Q: What does transition-state theory on rev-vdW-DF2//r²SCAN+rVV10 give for the reaction [C4H8O]H* + HfCl4 → [C4H8O]HfCl3* + HCl at a full inhibitor layer of butanal (bound by butanal + H* → C4H9O*; 3.0 per nm²) on hydroxylated m-ZrO2(-111) with 4.5 bridging OH/nm² (1.33 nm² cell, gas at 10 Pa) (remark: not checked against measurements; an unconfirmed saddle; with estimated vibrations)?
A: The Arrhenius Ea of the reaction from the adsorbed state at 250 °C is 0.23 eV, the log10 of the first-order rate constant for reaction of the adsorbed species, in s⁻¹, at 250 °C is 10.9 and the log10 of the reaction probability per impingement at T = 250 °C is 0.0.